DFT results

| crystal | space group | method | remark | HfN–TiN mixing energy (Fm-3m endmembers as reference) [meV atom⁻¹] |
|---|---|---|---|---|
| Hf2TiN3 | Immm, #71 | optB88-vdW | doubtful: it includes the strain energy of another functional's geometry | 13.17 |